DFT results

1. CoCp(CO)2 adsorbed on bare Cu(111), coverage 1.14 per nm², intact: rev-vdW-DF2 shortest C-Cu bond length between adsorbate and surface 2.03 angstrom